Relaxed structures from a DFT study of CO2 adsorbed on Mo(110) precovered with 10.7 CO per nm²

They can include metastable forms and reference structures, such as a clean host or a free molecule. Learned potentials proposed many of the starting structures, and made any amorphous part.

A slab (C13Mo64O14), relaxed in rev-vdW-DF2 with the first 32 atoms held:
91
Lattice="10.9074 0 0 -3.6358 10.2836 0 0 0 25" pbc="T T F"
Mo 0 0 6
Mo 2.727 0 6
Mo 5.454 0 6
Mo 8.181 0 6
Mo -0.909 2.571 6
Mo 1.818 2.571 6
Mo 4.545 2.571 6
Mo 7.272 2.571 6
Mo -1.818 5.142 6
Mo 0.909 5.142 6
Mo 3.636 5.142 6
Mo 6.363 5.142 6
Mo -2.727 7.713 6
Mo 0 7.713 6
Mo 2.727 7.713 6
Mo 5.454 7.713 6
Mo 0.909 1.285 8.226
Mo 3.636 1.285 8.226
Mo 6.363 1.285 8.226
Mo 9.089 1.285 8.226
Mo 0 3.856 8.226
Mo 2.727 3.856 8.226
Mo 5.454 3.856 8.226
Mo 8.181 3.856 8.226
Mo -0.909 6.427 8.226
Mo 1.818 6.427 8.226
Mo 4.545 6.427 8.226
Mo 7.272 6.427 8.226
Mo -1.818 8.998 8.226
Mo 0.909 8.998 8.226
Mo 3.636 8.998 8.226
Mo 6.363 8.998 8.226
Mo 0.023 0.025 10.385
Mo -0.886 2.568 10.42
Mo 4.538 2.576 10.445
Mo 0.903 5.141 10.437
Mo 3.633 5.13 10.433
Mo -0.901 10.28 10.425
Mo 4.552 10.263 10.448
Mo 5.481 0.006 10.482
Mo 1.822 2.577 10.462
Mo 7.264 2.578 10.48
Mo 9.075 5.126 10.477
Mo 6.354 5.153 10.458
Mo 0 7.717 10.454
Mo 2.733 7.722 10.456
Mo 5.443 7.708 10.471
Mo 8.17 7.687 10.478
Mo 9.086 1.232 12.634
Mo 6.381 1.285 12.636
Mo 8.173 3.853 12.611
Mo 4.522 6.461 12.587
Mo 6.389 9.03 12.594
Mo 0.941 1.292 12.667
Mo 3.678 1.327 12.673
Mo -0.031 3.828 12.693
Mo 2.715 3.873 12.698
Mo -0.92 6.417 12.699
Mo 1.811 6.418 12.664
Mo -1.82 9.022 12.679
Mo 0.907 9.001 12.707
Mo 5.456 3.894 12.766
Mo 7.318 6.41 12.756
Mo 3.612 8.995 12.793
C 5.845 7.713 14.133
C 6.549 3.103 14.326
C -1.046 4.141 14.427
O 4.517 7.673 14.393
C -2.799 9.446 14.407
C 2.701 9.86 14.427
C 1.899 4.423 14.482
C 4.684 4.722 14.465
C -0.046 9.481 14.452
C 8.953 0.827 14.636
C 0.65 1.89 14.594
C 3.604 1.982 14.608
C -1.445 6.898 14.603
C 1.527 7.111 14.559
O 6.664 6.898 14.721
O 6.865 2.861 15.43
O -1.406 4.166 15.536
O -3.089 9.488 15.537
O 2.514 10.146 15.544
O 1.702 4.527 15.625
O 4.516 5.011 15.577
O -0.231 9.592 15.597
O 0.593 2.026 15.74
O 3.642 2.174 15.748
O -1.577 7.023 15.743
O 1.521 7.306 15.701
O 8.889 0.653 15.772
